First-principles data

With a calculation of effective masses (r²SCAN on HSE06's structure, without spin-orbit coupling), we obtain for Na2AlGeO3N in Pmn21 a density-of-states mass of the electrons of 0.37 mₑ, a density-of-states mass of the holes of 5.36 mₑ, a mean hole mass of 2.87 mₑ, an electrons' least distance to the next band, among the states near their edge of 2.84 eV, an electron mass in the lightest direction of 0.32 mₑ and an electron mass in the heaviest direction of 0.42 mₑ.
Calculations on trigonal HfPd₂S₆ in P3̄m1 with r²SCAN+rVV10, without spin-orbit coupling, at 300 K yield a density-of-states mass of the electrons of 2.87 mₑ and a density-of-states mass of the holes of 3.23 mₑ.
With r²SCAN+rVV10, we obtain for monoclinic HfBi₂O₄S in Pc a density-of-states mass of the electrons of 0.41 mₑ, a density-of-states mass of the holes of 4.92 mₑ, an electrons' least distance to the next band, among the states near their edge of 0.17 eV, an electron mass in the lightest direction of 0.21 mₑ, an electron mass in the heaviest direction of 10.27 mₑ and a distance from the electrons' edge to the other spin's of 0.00 eV.
Calculations on monoclinic BiAsO₃ in P2₁/m with a calculation of effective masses (r²SCAN on HSE06's structure, without spin-orbit coupling) yield a density-of-states mass of the electrons of 0.69 mₑ, a density-of-states mass of the holes of 2.35 mₑ, a mean hole mass of 1.16 mₑ, an electrons' least distance to the next band, among the states near their edge of 0.94 eV, an electron mass in the lightest direction of 0.39 mₑ and an electron mass in the heaviest direction of 1.45 mₑ.
With r²SCAN+rVV10, we obtain for orthorhombic Mg₂GeS₄ in Imma a density-of-states mass of the electrons of 0.47 mₑ, a density-of-states mass of the holes of 3.39 mₑ, an electrons' least distance to the next band, among the states near their edge of 0.14 eV, an electron mass in the lightest direction of 0.32 mₑ, an electron mass in the heaviest direction of 0.67 mₑ and a distance from the electrons' edge to the other spin's of 0.00 eV.
With DFT-r2SCAN, we obtain for monoclinic AlSiO₂N in Cc a density-of-states mass of the electrons of 0.46 mₑ, a density-of-states mass of the holes of 16.59 mₑ, an electrons' least distance to the next band, among the states near their edge of 3.06 eV, an electron mass in the lightest direction of 0.45 mₑ, an electron mass in the heaviest direction of 0.49 mₑ and a distance from the electrons' edge to the other spin's of 0.00 eV.
With r²SCAN, without spin-orbit coupling, at 300 K, we obtain for monoclinic lithium gallate (LiGaO₂) in Cm a density-of-states mass of the electrons of 0.61 mₑ and a density-of-states mass of the holes of 2.29 mₑ.
With r²SCAN, without spin-orbit coupling, at 300 K, we obtain for GeMoN4 in R3m a density-of-states mass of the electrons of 3.65 mₑ and a density-of-states mass of the holes of 1.28 mₑ.